rhombohedral Ge2SnSi5 (R3m); PET-OMAD-S (machine-learned potential) (remark: doubtful: the cell and its end members may not have kept one structure); mixing energy relative to GeSi3 and GeSn3 in the R3m structure 61.08 meV per atom